transition-state theory on rev-vdW-DF2//r2SCAN+rVV10 run on amorphous SiO2 with 4.1 OH per nm², reaction O-H* + MoCl5 → O-MoCl4* + HCl at a full inhibitor layer of pinacolborane (bound by HBpin + H* → BC6H12O2* + H2; 2.8 per nm²), less one molecule per cell,, 1.45 nm² cell, gas at 10 Pa (remark: not checked against measurements; one patch of a glass that a learned potential made; the slab has a lower form; with estimated vibrations) finished: log10 of the net rate per site in s⁻¹, ignoring competing reactions (250 °C) = -4.6, log10 of the net rate per site in s⁻¹, ignoring competing reactions (400 °C) = -3.7, log10 of the net rate per site in s⁻¹, ignoring competing reactions (550 °C) = -3.1